According to r2SCAN on r2SCAN+rVV10 geometries, a Hf atom (in Cl3H3HfO4Ta; bonded to 2 O and 3 Cl, and to O of the surface) of the adsorbed product of the step Ta-O-H* + HfCl4 → Ta-O-HfCl3* + HCl (earlier: TaCl5 binds at O-H and loses Cl as HCl, then H2O replaces the grafted group's Cl with OH, releasing HCl (four times)) on α-cristobalite SiO2(101) surface with 4.9 single silanol groups per nm² (coverage 0.61 per nm²) (remark: the product may have lower forms) has a Hf Bader charge (ground state) of 2.48 e, a Bader charge of Hf with the core hole (hole charge included) of 2.53 e and a Bader electrons gained by the adsorbate upon core-hole creation (overestimates the charge transfer) of 0.14.
At the r²SCAN level, an O atom (bonded to 1 In and 3 Zn at 1.93 to 2.16 Å) in InGaZnO4 in the amorphous phase (defect-free, quenched sample 5) (remark: such values missed their lab check; a learned potential made the glass) shows a ¹⁷O quadrupolar coupling constant C_Q of 1.62 MHz and an electric field gradient asymmetry parameter of 0.88.